Simulation summary

C₂ClNO (#2) (external pressure of 3 GPa) was studied in rVV10 (remark: without LO-TO splitting), where its highest-frequency Γ mode without LO–TO splitting equals 2230 cm-1.
Within GFN1-xTB (tight binding), In₅As₄Sb (#160) (remark: without LO-TO splitting) is found to have a highest-frequency Γ mode without LO–TO splitting of 232 cm-1.